| formula | case | method | remark | rigid-layer shear mode frequency [1/cm] | rigid-layer breathing mode frequency [1/cm] |
|---|---|---|---|---|---|
| bilayer of α-In2Se3-type Al2Se3 (fourfold side up) on α-In2Se3-type Al2Se3 (fourfold side down) in AbBcA CaBbC stacking | sites lettered from the bottom, anions in capitals | rev-vdW-DF2 | not checked against measurements | 12.5 | 26.4 |